Li₂SrAsH [Cmcm, no. 63] by HISS -> CBM effective mass 0.74 m₀